First-principles data

Q: What does WC give for MgCdZn2S4 in P-42m?
A: The formation energy per atom is -0.92 eV per atom.

Task: estimate the vdW-DF-cx result for monoclinic YAgTe2 in C2/m.
Answer: formation energy per atom -0.92 eV per atom

Task: estimate the MS0 result for Zr2VC3 in I4/mmm.
Answer: formation energy per atom -0.57 eV per atom

Q: What does HSE06 give for trigonal Hf3S4Te2 in P-3m1 (remark: doubtful: it includes the strain energy of another functional's geometry)?
A: The formation energy per atom is -1.47 eV per atom.

Q: What does rVV10 give for trigonal MnNiPdSe6 in P312 (remark: not the ground state)?
A: The formation energy per atom is -0.30 eV per atom.

Q: What does SevenNet-0+D3(BJ) (machine-learned potential) give for cubic AlNbO4 in F-43m?
A: The formation energy per atom is -2.67 eV per atom.

Task: estimate the PBEsol result for tetragonal NbZn2Ga in P4/mmm.
Answer: formation energy per atom -0.29 eV per atom

Task: estimate the vdW-DF3-opt1 result for rhombohedral Au3SbSeTe3 in R3m.
Answer: formation energy per atom 0.06 eV per atom

Q: What does revTPSS give for trigonal Sc2S in P-3m1?
A: The formation energy per atom is -1.30 eV per atom.

Q: What does SevenNet-0+D3(BJ) (machine-learned potential) give for monoclinic SrZn2Cl5F in Cm?
A: The formation energy per atom is -1.84 eV per atom.

Q: What does r2SCAN give for trigonal HfWGaC in P-3m1?
A: The formation energy per atom is -0.41 eV per atom.

Q: What does TM give for tetragonal HfNbInAl in P4mm?
A: The formation energy per atom is -0.25 eV per atom.

Q: What does PBEsol+D3(BJ) give for trigonal Zn4Se3Te in P3m1 (remark: doubtful: it includes the strain energy of another functional's geometry)?
A: The formation energy per atom is -0.50 eV per atom.

Q: What does r2SCAN give for orthorhombic Ta3W4Mo in Pmm2?
A: The formation energy per atom is 0.08 eV per atom.

Q: What does HSE06 give for tetragonal Pd2AgGa in I4/mmm?
A: The formation energy per atom is -0.53 eV per atom.

Task: estimate the r2SCAN-L result for orthorhombic MgRuAl in Pmmm.
Answer: formation energy per atom -0.35 eV per atom

Q: What does rev-vdW-DF2 give for rhombohedral ZrSi3C4 in R3m (remark: doubtful: it includes the strain energy of another functional's geometry)?
A: The formation energy per atom is -0.11 eV per atom.

Task: estimate the PET-OMAD-S (machine-learned potential) result for PdTeSe4 in P2/m.
Answer: formation energy per atom -0.16 eV per atom

Task: estimate the r2SCAN result for Sn2PbC in I-42d.
Answer: formation energy per atom 0.65 eV per atom

Q: What does MS-PBEl give for orthorhombic YPd in Cmcm?
A: The formation energy per atom is -0.94 eV per atom.
Experiment gives YPd (phase not stated) a formation enthalpy of -190 kJ/mol (298 K, high temperature calorimetry).

Task: estimate the RPA@r2SCAN result for cubic Hf3VC4 in Pm-3m.
Answer: formation energy per atom -0.79 eV per atom

Q: What does r2SCAN+D3(BJ)-ATM give for tetragonal Mg2CuInS4 in I-42m?
A: The formation energy per atom is -1.19 eV per atom.

Task: estimate the PBEsol result for monoclinic MoCu in P21/m.
Answer: formation energy per atom 0.16 eV per atom

Task: estimate the HSE06 result for hexagonal YRuP in P-62m (remark: doubtful: it includes the strain energy of another functional's geometry).
Answer: formation energy per atom -1.30 eV per atom

Task: estimate the PBEsol result for hexagonal Sr2Zn3Al in P-6m2.
Answer: formation energy per atom -0.20 eV per atom

Task: estimate the r2SCAN result for tetragonal Rh2MnAl in P4/mmm.
Answer: formation energy per atom -0.84 eV per atom

Task: estimate the vdW-DF3-opt1 result for Ru2Rh in P-6m2.
Answer: formation energy per atom 0.00 eV per atom

Task: estimate the rev-vdW-DF2 result for tetragonal HfZr3V4Ge4 in I4mm.
Answer: formation energy per atom -0.64 eV per atom

Task: estimate the PBEsol result for hexagonal RbPdH3 in P63/mmc.
Answer: formation energy per atom -0.25 eV per atom

Task: estimate the SevenNet-0 (machine-learned potential) result for Cd3HgS2Se2 in R3m.
Answer: formation energy per atom -0.50 eV per atom

Q: What does HSE06 give for hexagonal Rb4Na2AsP in P-6m2?
A: The formation energy per atom is -0.31 eV per atom.

Q: What does r2SCAN give for Ti2GaN in R3m?
A: The formation energy per atom is -1.30 eV per atom.